First-principles data

## In$_3$AlAs$_3$Bi (space group R3m)
MS0 results
mean density of states in a window of roughly ±0.2 eV centred on E$_F$: 0.066 states/eV per atom

## TaV$_3$Nb$_2$Ru$_2$ (space group Fmmm)
PET-OMAD-S (machine-learned potential) results
transverse wave speed c$_T$ in a polycrystalline solid: 2.788 km/s
elastic Debye temperature θ$_D$: 380.1 K